Computed values

Calculations on F on O's site in Zn2SnO4 [Cmmm] (site 4j at 0 0.28 0.5) with r2SCAN with HSE06 band edges yield a trap level Et − Ev (+/0) of 2.47 eV and a trap depth Ec − Et (+/0) of 0.01 eV.